DFT results

[DFT (r2SCAN)] Hf5MoAl2 [R-3m]: bulk modulus = 125 GPa
[DFT (r2SCAN)] LaWB4 [Pbam]: bulk modulus = 202 GPa
[DFT (r2SCAN)] Cd5Cs4Cu2S8 [C2]: bulk modulus = 24 GPa
[DFT (PBEsol)] Al2Nb5Ni [I4/mcm]: bulk modulus = 175 GPa
[r2SCAN+rVV10] Be3TeSe2 [Cmc21]: bulk modulus = 73 GPa
[DFT (r2SCAN)] N4NbZr3 [Pm-3m]: bulk modulus = 276 GPa
[DFT (r2SCAN)] GeO6Pb2Zr [R3m]: bulk modulus = 154 GPa
[r2SCAN+U] CuO4Tc [I-4]: bulk modulus = 3 GPa
[r2SCAN+rVV10] Al3AsKLi2P3 [Imm2]: bulk modulus = 48 GPa
[DFT (r2SCAN)] As2BaZn2 [P-3m1]: bulk modulus = 58 GPa
[DFT (r2SCAN)] AlFe3SbTa2 [R3m]: bulk modulus = 207 GPa
[DFT (r2SCAN)] CuGaLiMg [P6_3mc]: bulk modulus = 57 GPa
[r2SCAN+rVV10] Ga2Ge2S7 [Imm2]: bulk modulus = 37 GPa
[DFT (PBEsol)] B4CaRe4 [P4_2/n]: bulk modulus = 259 GPa
[DFT (r2SCAN)] B2CaGe2O12Zr2 [R-3]: bulk modulus = 160 GPa
[DFT (r2SCAN)] HfTi3 [P6_3/mmc]: bulk modulus = 114 GPa
[DFT (r2SCAN)] Al9Ti [Cmmm]: bulk modulus = 102 GPa
[DFT (r2SCAN)] Hf4O5N2 [I4cm]: bulk modulus = 242 GPa
[DFT (r2SCAN)] Hg4K3RbSb4Se2Te10 [P1]: bulk modulus = 13 GPa
[DFT (r2SCAN)] CrGaSe2 [R-3m]: bulk modulus = 51 GPa
[DFT (r2SCAN)] RbSbSr [P4/nmm]: bulk modulus = 16 GPa
[DFT (r2SCAN)] iron telluride [Cmme]: bulk modulus = 16 GPa
[r2SCAN+rVV10] delafossite copper indium oxide [R-3m]: bulk modulus = 144 GPa
[r2SCAN+rVV10] GaNi3Te2 [P6_3/mmc]: bulk modulus = 57 GPa
[DFT (r2SCAN)] Cu2GdO4Y [R-3m]: bulk modulus = 125 GPa
[DFT (r2SCAN)] F5PdTl [P2_12_12_1]: bulk modulus = 22 GPa
[DFT (r2SCAN)] Sc14TiS18 [C2/m]: bulk modulus = 86 GPa
[r2SCAN+rVV10] In8As7P [F-43m]: bulk modulus = 61 GPa
[r2SCAN+rVV10] Mo6Se8Th [R-3]: bulk modulus = 95 GPa
[DFT (r2SCAN)] Mg7Ti9N16 [R-3m]: bulk modulus = 229 GPa
[r2SCAN+U] Cu3O19Ta7 [P-1]: bulk modulus = 223 GPa
[DFT (r2SCAN)] disilicon carbide [P4_2/ncm]: bulk modulus = 153 GPa